formula	symmetry	theory	remark	maximum zone-center phonon frequency (no LO-TO splitting) [cm^-1]
rhombohedral In₄AuSb₅	R3̄m, No. 166	PET-MAD-S 1.6 (machine-learned potential)	without LO-TO splitting	126
orthorhombic Zr₂Ru₃PtSi₂Ge	Amm2, No. 38	PET-OMat-S (machine-learned potential)	without LO-TO splitting	391